Compound & Space group & Case & Method & Remark & Result & expt. \\
\hline
RuB2 & Pmmn & neutral Ru vacancy, 24-atom cell & PBEsol & - & DOS within ~0.4 eV of E_F 0.265 states/eV per atom & - \\
cuprostibite (Cu2Sb) & - & gold atom occupying a copper lattice site (9-fold site), site fraction 1/16 & RPBE & - & DOS within ~0.4 eV of E_F 0.293 states/eV per atom & - \\
SnPt2S6 & - & isolated sheet & HSE03 & - & computed largest gap near E_F 2.195 eV; computed energy separation between the highest filled and lowest empty states 2.195 eV & - \\
Al2NP & No. 156 & (11-20) facet, 3.5 Å thin film & PBEsol & - & ionisation energy 5.77 eV & - \\
SnGeSSe & R3m & neutral Sn vacancy, 28-atom cell & r2SCAN & - & computed largest gap near E_F 0.473 eV; computed energy separation between the highest filled and lowest empty states 0.000 eV & - \\
rhombohedral In2O3 & - & (0001) facet, 14.8 Å thin film & PBE & - & computed direct gap E_g,dir 1.156 eV & bulk In2O3 (bixbyite, Ia-3): band gap = 2.9 eV (direct) \\
α-Ga2O3 & R-3c & - & BLYP & doubtful: it includes the strain energy of another functional's geometry & formation enthalpy -1.72 eV/atom & Ga2O3 (C2/m): formation enthalpy = -1080 kJ/mol (298 K) \\
Pd2GeSi & No. 26 & - & PET-OMAD-S (machine-learned potential) & without LO-TO splitting & highest optical phonon frequency at Γ 344 1/cm & - \\